{"formula": "monoclinic HfO2(-111) hydroxylated to 2.3 bridged and 2.3 terminal OH groups/nm²", "case": "Se atom (bonded to 2 H, and to Hf of the surface) of intact adsorbed H2Se, areal coverage of 0.76 per square nanometer", "xc": "PBEsol ΔSCF on r²SCAN+rVV10 geometries", "remark": "not checked against measurements; at best metastable, as a reacted form is lower", "Se 3d5/2 BE shift from Se with 2 bonded H neighbors in H2Se vapor [eV]": -0.99}
{"formula": "clean monoclinic ZrO2(-111) slab", "case": "Se atom (in HSe; bonded to H, and to 2 Zr of the surface) of reacted H2Se (split into HSe (on Zr) and H (on O)), areal coverage of 0.75 per square nanometer", "xc": "HSE06 ΔSCF on r²SCAN+rVV10 geometries", "remark": "not checked against measurements; other products may be lower", "Se 3d5/2 BE shift from Se with 2 bonded H neighbors in H2Se vapor [eV]": -3.17}